First-principles data

Task: estimate the an optimally tuned hybrid (PBE-based, with a spin-orbit correction) result for MoO6Sr2Zn (space group #14).
Answer: computed excess of the least direct gap over the band gap, by the optimally tuned hybrid 0.19 eV

Task: estimate the HSE06 result for cubic double perovskite AlO6SbSr2.
Answer: computed least direct gap 4.19 eV

Task: estimate the HSE06 result for SeTe (space group #1).
Answer: computed least direct gap 1.09 eV
In the lab, Se0.5Te0.5 (alloy, P3121) shows an optical gap of 0.75 eV (approximate, nominal composition, optical absorption).

Q: What does r2SCAN+rVV10 give for a BaCaSb3(310) slab (space group #52)?
A: The surface energy is 0.5 J/m2.

Task: estimate the r2SCAN+rVV10 result for Tl2ZrI6 (space group R-3).
Answer: volume 40 Å³/atom

Q: What does r2SCAN give for the (101) surface of Sc3BO6 (space group Pnma)?
A: The surface energy is 1.5 J/m2.

Task: estimate the r2SCAN result for GdB3O6 (space group C2/c).
Answer: density 4.84 g/cm³, energy above competing phases 2 meV/atom and cohesive energy 6.91 eV/atom

Q: What does r2SCAN give for the (100) surface of YMgSn2 (space group I-42m)?
A: The surface energy is 0.8 J/m2.

Task: estimate the r2SCAN result for an isolated Co impurity in Ge5Y2 (space group #59).
Answer: heat of solution of Co 1.42 eV, heat of solution of Co at saturation 2.06 eV and change of volume by one atom of Co 0.0 Å³

Task: estimate the G0W0 with spin-orbit coupling result for S3SiTl2 (space group #2).
Answer: computed band gap 3.0 eV
When it is measured, the band gap is 2.6 eV.

Q: What does r2SCAN give for PdPt3 (space group I4/mmm)?
A: The volume is 15 Å³/atom.

Q: What does HSE06 give for monoclinic copper(II) niobate (space group #14)?
A: The computed band gap is 3.7 eV.
In experiments on CuNb2O6 (phase not stated), the band gap is 1.9 eV (powder, p-type, solution combustion synthesis, calcined at 600 C).

Q: What does r2SCAN, against HSE06's band edges give for a titanium substitutional on tungsten in O19Sr7W4 (space group #12)?
A: The defect's donor level, below the conduction-band bottom is 2.85 eV, the defect's acceptor level, above the valence-band top is 1.35 eV and the defect's deepest level, from the nearer band edge is 1.35 eV.

Q: What does r2SCAN give for Mn2Ru4GaGe (space group R-3m)?
A: The bulk modulus is 231 GPa.

Task: estimate the HSE06 with spin-orbit coupling where it matters, at 300 K result for Al23BiIn8P32 (space group #111) (carriers: holes).
Answer: density-of-states mass of the holes in HSE06 1.64 mₑ

Q: What does r2SCAN give for an AsLiNiO4(121) slab (space group #74)?
A: The surface energy is 1.2 J/m2.